First-principles data

With PBEsol, we obtain for the (101) surface of Al5AgNi4 (space group P4/mmm) (d_slab = 11.3 Å) a WF of 4.43 eV. With PET-MAD-S 1.6 (machine-learned potential), we obtain for neutral V_Zn in ZnCdSeTe (space group I212121) (32-atom supercell, elemental reference states) an energy of formation of 2.61 eV. Calculations on the (001) surface of HfFeGe (space group I4/mmm) (19.7 Å film) with LDA yield a DOS near EF (about ±0.2 eV) of 0.749 states/eV per atom, a spin polarization near the Fermi level of -0.53 % and a max. atomic spin moment ms of 1.860 μ_B. With r²SCAN, we obtain for Ga6P2As3Sb (space group Pmm2) a cell length a of 4.012 Å, a unit-cell parameter b of 12.05 Å and a cell length c of 5.652 Å. With HSE06, we obtain for HgMg3O2S2 (space group C2) a V/N of 17.5 Å3/atom. With r²SCAN, we obtain for Ni4Pd (space group I4/m) a DOS near EF (about ±0.2 eV) of 1.259 states/eV per atom, a spin polarization near the Fermi level of -76.26 % and a max. atomic spin moment ms of 0.838 μ_B. With vdW-DF2, we obtain for the (100) surface of RuBaP (space group P4/nmm) (d_slab = 6.0 Å) a DOS near EF (about ±0.2 eV) of 0.919 states/eV per atom. Calculations on neutral Cu_i in Ge3BiGaTe6 (space group Cm) (33-atom simulation cell) with HSE06 yield a DOS near EF (about ±0.4 eV) of 0.257 states/eV per atom.